Computed values

OH-terminated α-cristobalite SiO2(101), 4.9 single SiOH/nm², reaction O-SiMe3* + ZrCl4 → O-ZrCl3* + SiMe3Cl (inhibitor's displacement; following O-H* + SiMe3(NMe2) → O-SiMe3* + HNMe2; the grafted Si is bonded to one O of the surface), surface cell area 1.63 nm²; transition-state theory on r²SCAN+rVV10 (remark: not checked against measurements; a higher saddle may lie on the way); log10 of the gas-surface reaction rate in s⁻¹ per free site at a reactant gas pressure of 1 Torr and 200 °C -9.2; log10 of the gas-surface reaction rate in s⁻¹ per free site at a reactant gas pressure of 1 Torr and 300 °C -7.7; log10 of the gas-surface reaction rate in s⁻¹ per free site at a reactant gas pressure of 1 Torr and 400 °C -6.6; common logarithm of the rate constant in s⁻¹ for the adsorbed reactant to cross the barrier at 100 °C -13.4; common logarithm of the rate constant in s⁻¹ for the adsorbed reactant to cross the barrier at 200 °C -8.2; common logarithm of the rate constant in s⁻¹ for the adsorbed reactant to cross the barrier at 300 °C -4.9
amorphous InGaZnO4 (cooled at 270 K/ps), O atom (bonded to 2 Ga and 1 Zn; 3.15 Å from the defect) at an O vacancy (charge 0; the missing O was bonded to 1 In and 2 Zn; nearest metals Zn at 1.7 Å, Zn at 1.7 Å, In at 2.5 Å, Ga at 3.6 Å and Zn at 3.6 Å); r²SCAN (remark: such values missed their lab check; a learned potential made the glass); ¹⁷O NMR quadrupolar coupling parameter C_Q 4.97 MHz; electric-field-gradient (EFG) asymmetry η 0.42